crystal; space group; case; theory; remark; result
ordered Cs0.5Rb0.5CdBi; P4mm; -; HSE06; without LO-TO splitting; highest phonon wavenumber at q = 0 (without LO–TO splitting) 126 cm-1
Cd3HgS2Se2; R3m; +2% biaxial strain in the (10-10) plane; PBEsol; -; "E_strain 4.898 meV per atom; ⟨σ∥⟩ (tension positive) 1.473 GPa"